| crystal | symmetry | case | method | remark | surface energy per unit area [J/m2] |
|---|---|---|---|---|---|
| ZrMg2O4(010) surface | C2/m, no. 12 | t_film = 6.6 Å | r2SCAN | - | 1.33 |
| Sn2Cd2MgSe5(11-20) surface | R3m, no. 160 | t_film = 6.1 Å | HSE06 | doubtful: it includes the strain energy of another functional's geometry | 0.47 |